First-principles data

With DFT (PBEsol), we obtain for the point defect La_{Y} (3-fold site) in tetragonal Y5Ir2Sb in No. 140 (dopant: La, 10%) a density of states within about 0.4 eV of the Fermi level of 0.869 states/eV per atom.
Calculations on cubic Sr3PbO4 in No. 221 with DFT (PBEsol) yield a hole mass (harmonic mean over directions) of 0.159 m_e, a shear modulus (Hill average) of 53.97 GPa, a Young's modulus (Hill average) of 136.4 GPa, a highest zone-centre vibration of the computed cell of 276.5 cm⁻¹, a Poisson's ratio (Hill average) of 0.264 and a longitudinal speed of sound in a polycrystal of 5.064 km/s.
Calculations on the (100) surface of SrRuNiSi2 in I-4m2 (6.0 Å film) with HSE06 hybrid DFT yield a density of states within about 0.2 eV of the Fermi level of 0.313 states/eV per atom.
With AM05, we obtain for CoNiCu2 in P2/m (remark: doubtful: it includes the strain energy of another functional's geometry) an energy of formation of 0.10 eV per atom.
Calculations on the point defect Pt_{Ir} (next to 6 Ir, 4 Mg and 4 Zr) in tetragonal MgZr2Ir3 in No. 123 (1 of 12 replaced) with r2SCAN meta-GGA yield a lattice constant a of 3.328 Å, a lattice constant c of 9.254 Å, a mean distance from the doped site to its 14 nearest neighbours of 2.995 Å and a change in volume per atom of 0.399 %.
Calculations on tetragonal Li2RaGeSe4 in No. 121 with MS0 yield a mean electron mass of 0.43 electron masses.
With r2SCAN meta-GGA, we obtain for hexagonal Rb2Mo3As3 in No. 187 a lattice constant a of 10.50 Å and a lattice constant c of 4.445 Å.
Calculations on orthorhombic magnesium orthogermanate (001) in No. 70 (5.4 Å thick film) with HISS yield a theoretical smallest direct gap of 5.633 eV. In the lab, Mg2GeO4 (spinel, Fd-3m) shows an optical gap of 5.1 eV (film, spectroscopic ellipsometry).
Calculations on monoclinic Co2Ge3O8 (110) in No. 12 (14.7 Å thick film) with HSE12s yield an electron affinity of 4.10 eV.
With AM05, we obtain for orthorhombic La3IrO7 in No. 63 a theoretical band gap of 0.00 eV.
Calculations on tetragonal GeC3 in No. 115 with PET-OMAD-S (machine-learned potential) (remark: doubtful: the cell and its end members may not have kept one structure) yield an energy of mixing from C and Ge in the Fd-3m structure of 798.4 meV/atom.
With HSE06 hybrid DFT, we obtain for cubic Cr2Al3 in No. 213 (remark: doubtful: it includes the strain energy of another functional's geometry) an energy of formation of 0.30 eV per atom. In the lab, Cr0.4Al0.6 (alloy) shows a formation enthalpy of -3.6 kcal/mol.
Calculations on HgZn4S3Se2 in Imm2 with HISS+SOC yield a theoretical band gap of 2.36 eV.
With r2SCAN+D4, we obtain for tetragonal ordered Mg0.2Hg0.4Zn0.4Se (100) in No. 119 (4.2 Å thick film) a theoretical smallest direct gap of 1.981 eV.
With B3LYP, we obtain for the point defect Mo_{Si} in stannite-type Cu2HgSiTe4 (1 of 5 replaced) a theoretical widest gap near the Fermi level of 1.406 eV, a theoretical gap between filled and empty levels of 1.406 eV, a net spin moment of the cell of 2 μB and a largest spin moment on one atom of 1.693 μB.
With HSE06 hybrid DFT, we obtain for a (001) film of TiSe2 (about 8 Å thick, with S for the outermost Se) a theoretical band gap of 0.58 eV.
With HSE06 hybrid DFT, we obtain for tetragonal RuRh2Ga3 (101) in No. 123 (8.5 Å thick film) (remark: doubtful: it includes the strain energy of another functional's geometry) a surface energy of 2.28 J/m².
Calculations on the neutral point defect Co_{Si} in tetragonal YCo2Si2 in No. 139 (supercell size: 25 atoms) with optB88-vdW yield a density of states within about 0.4 eV of the Fermi level of 0.681 states/eV per atom.
With rev-vdW-DF2, we obtain for tetragonal CaPt2GeSi (100) in No. 129 (6.4 Å thick film) (remark: doubtful: it includes the strain energy of another functional's geometry) a surface energy of 1.10 J/m².
Calculations on monoclinic AcLaTl2Te4 in No. 10 with DFT (PBEsol) yield a bulk modulus of 32 GPa.
With HSE06 hybrid DFT, we obtain for the neutral point defect Vac_{Al} (14-fold site) in tetragonal ScFe4Al8 in No. 139 (26 atoms per supercell, pure elements as reference) (remark: doubtful: it includes the strain energy of another functional's geometry) a defect formation energy of 2.05 eV.
With r2SCAN meta-GGA, we obtain for a neutral Se vacancy (site 4 of 4) in MgPbSn4Se6 in P2/m (24-atom cell) a mean outward shift of the defect site's first shell of neighbours of -0.123 Å and a largest shift of a host atom of 0.520 Å.
With DFT (PBEsol), we obtain for monoclinic KAuCdS2 (010) in No. 13 (5.3 Å thick film) an electron affinity of 2.78 eV.
Calculations on Sc substituting for W in WP2 in Cmc21 (1 in 12) with r2SCAN meta-GGA yield a lattice constant a of 3.213 Å, a lattice constant b of 11.22 Å, a lattice constant c of 4.995 Å, a mean distance from the doped site to its 7 nearest neighbours of 2.580 Å and a change in volume per atom of 1.475 %.